compound	system	method	remark	oxygen-17 quadrupolar coupling C_Q [MHz]	η (EFG)
a-InGaO (In:Ga = 1:5)	O atom (bonded to 3 Ga; 3.85 Å from the defect) at an O vacancy (charge +2; the missing O was bonded to 3 Ga; nearest metals Ga at 1.9 Å, Ga at 1.9 Å, Ga at 2.0 Å, Ga at 3.5 Å and Ga at 3.6 Å)	r²SCAN	such values missed their lab check; a learned potential made the glass	4.80	0.81
a-InGaO (In:Ga = 2:1)	O atom (bonded to 2 In and 2 Ga at 1.89 to 2.27 Å), defect-free, quenched sample 3	r²SCAN	such values missed their lab check; a learned potential made the glass; the sign means little, as η is near 1	3.16	0.93